First-principles data

a-SiO2 (4.1 Si-CH3/nm²), surface O atom (bonded to 2 Si, and to Ta of the adsorbate; 0.9 Å below the adsorbate-free surface's top heavy atom) beside intact adsorbed TaCl5, adsorbate coverage of 0.69 per nm²
functional: HSE06 ΔSCF on r2SCAN+rVV10 geometries
remark: its lab check passed, but had no case like this; one small patch, and a learned potential made the glass
E_B(O 1s) (adsorbate-free surface E_vac = 0, calibrated to one experimental line): 537.75 eV
binding energy offset of the oxygen 1s photoemission peak from the substrate's own peak: 0.48 eV

bare monoclinic HfO2(-111), surface O atom (bonded to 2 Hf, and to Si of the adsorbate; 0.1 Å above the adsorbate-free surface's top heavy atom) beside reacted SiF4 (split into F3Si (on Hf and O) and F (on Hf)), coverage 0.76 per nm²
functional: PBEsol ΔSCF on r2SCAN+rVV10 geometries
remark: its lab check passed, but had no case like this; other products may be lower
E_B(O 1s) (adsorbate-free surface E_vac = 0, calibrated to one experimental line): 537.36 eV
binding energy offset of the oxygen 1s photoemission peak from the substrate's own peak: 1.71 eV